single adatom of Mo on the Cu(100) substrate capped with one pseudomorphic Zn layer | transition-state theory on r2SCAN+rVV10 (remark: not checked against measurements; the adatom is metastable, as it's lower once it enters or rearranges the surface; the adatom is partly embedded, or the surface buckles under it; probably depends on the cell's size; the added element's arrangement is assumed; the prefactor is assumed, and may be tenfold off) | rate per path of the adatom exchange mechanism with a surface-layer atom at 25 °C: 250 s⁻¹ | rate per path of the adatom exchange mechanism with a surface-layer atom at 100 °C: 25000 s⁻¹ | rate per path of the adatom exchange mechanism with a surface-layer atom at 250 °C: 4.7e+06 s⁻¹ | rate per path of the adatom exchange mechanism with a surface-layer atom at 400 °C: 8.6e+07 s⁻¹
single Mo adatom on the Mo_0.75Pt_0.25 surface alloy on Mo(110) (alloyed in the top layer only) | transition-state theory on RPBE with r2SCAN+rVV10's prefactor (remark: not checked against measurements; the added element's arrangement is assumed; the prefactor is assumed, and may be tenfold off) | rate per path of the adatom exchange mechanism with a surface-layer atom at 25 °C: 0.00038 s⁻¹ | rate per path of the adatom exchange mechanism with a surface-layer atom at 100 °C: 0.58 s⁻¹ | rate per path of the adatom exchange mechanism with a surface-layer atom at 250 °C: 2400 s⁻¹ | rate per path of the adatom exchange mechanism with a surface-layer atom at 400 °C: 250000 s⁻¹
single W adatom on the W_0.75In_0.25 surface alloy on W(110) (alloyed in the top layer only) | transition-state theory on r2SCAN+rVV10 (remark: not checked against measurements; the adatom is metastable, as it's lower once it enters or rearranges the surface; the added element's arrangement is assumed; the prefactor is assumed, and may be tenfold off) | rate per path of the adatom exchange mechanism with a surface-layer atom at 25 °C: 9.6e-32 s⁻¹ | rate per path of the adatom exchange mechanism with a surface-layer atom at 100 °C: 6.1e-23 s⁻¹ | rate per path of the adatom exchange mechanism with a surface-layer atom at 250 °C: 6.6e-13 s⁻¹ | rate per path of the adatom exchange mechanism with a surface-layer atom at 400 °C: 2.4e-07 s⁻¹
single molybdenum adatom on Ru(0001) whose surface layer is a quarter Ge | transition-state theory on r2SCAN+rVV10 with PBEsol's prefactor (remark: not checked against measurements; the slab's magnetism may be an artefact; the added element's arrangement is assumed; the prefactor is assumed, and may be tenfold off) | rate per path of the adatom exchange mechanism with a surface-layer atom at 25 °C: 8.3e-06 s⁻¹ | rate per path of the adatom exchange mechanism with a surface-layer atom at 100 °C: 0.028 s⁻¹ | rate per path of the adatom exchange mechanism with a surface-layer atom at 250 °C: 290 s⁻¹ | rate per path of the adatom exchange mechanism with a surface-layer atom at 400 °C: 50000 s⁻¹